We ran r²SCAN on HSE06 geometries on a nearest-neighbor B_{Si}–Sc_{Si} pair in 4H-SiC (4H polytype, charge -1, spin 1/2, on the hexagonal site of Si and the quasi-cubic site of Si, about Cs symmetry, nucleus: C with 1 B at 1.74 Å and 3 Si at 1.89 Å, 2.71 Å from the atom with the most spin, mean of 2 alike) (remark: in a test radical the isotropic part was over 25% off the all-electron value) and found that its carbon-13 contact hyperfine coupling is 16.0 MHz and its axial component b of the carbon-13 hyperfine tensor (A∥ = a + 2b) is 3.02 MHz.

We ran r²SCAN on HSE06 geometries on a Ga_{C} center in cubic diamond (C) (charge +1, spin 1, about C3v symmetry, nucleus: C with 3 C at 1.51 Å and 1 Ga at 1.76 Å, 2.95 Å from the atom with the most spin) (remark: probably depends on the cell's size; in a test radical the isotropic part was over 25% off the all-electron value) and found that its carbon-13 contact hyperfine coupling is -2.67 MHz and its axial component b of the carbon-13 hyperfine tensor (A∥ = a + 2b) is -0.69 MHz.

When a nearest-neighbor C_{B}–S_{N} pair in zincblende BN (charge +1, spin 1/2, about C3v symmetry, nucleus: C with 3 N at 1.46 Å and 1 S at 1.99 Å, part of the defect and with the most spin) is calculated with r²SCAN on HSE06 geometries (remark: in a test radical the isotropic part was over 25% off the all-electron value), the carbon-13 contact hyperfine coupling is 146 MHz and the axial component b of the carbon-13 hyperfine tensor (A∥ = a + 2b) is 68.7 MHz.

We ran r²SCAN on HSE06 geometries on C on O's site next to Si on Hf's site in monoclinic HfO2 (space group P21/c) (charge -1, spin 1/2, on the O site with 4 Hf at a mean 2.20 Å, about C1 symmetry, nucleus: C with 1 Si at 1.85 Å and 3 Hf at 2.33 to 2.51 Å, part of the defect and with the most spin) (remark: this charge is never the stable one; in a test radical the isotropic part was over 25% off the all-electron value) and found that its carbon-13 contact hyperfine coupling is 106 MHz and its axial component b of the carbon-13 hyperfine tensor (A∥ = a + 2b) is 61.0 MHz.